First-principles data

- the Σ9 (221)[1-10] symmetric tilt grain boundary in fcc Ag, pulled along its normal at 0 K with the lateral lattice held, 80-site bicrystal 5.8 Å across at its narrowest with boundaries 14 Å apart, 450 eV cutoff, strain counted from the clean bicrystal's length: r2SCAN (remark: a rearranged structure's, as it gave way in part first, so it may depend much on the loading steps) distance between the Ag–Ag neighbours stretched most by the load at the highest stress 4.33 Å, largest inscribed-sphere radius at maximum stress, to the nearest nucleus 2.4 Å, largest lateral slip between neighbouring atoms at the highest stress 0.7 Å